Calculated properties

amorphous form of InGaZnO4, Zn atom (bonded to 4 O at 1.89 to 2.07 Å), defect-free, quenched sample 4 by r2SCAN meta-GGA (remark: such values missed their lab check; a learned potential made the glass) => ⁶⁷Zn NMR quadrupolar coupling parameter C_Q -19.4 MHz, electric field gradient asymmetry parameter 0.43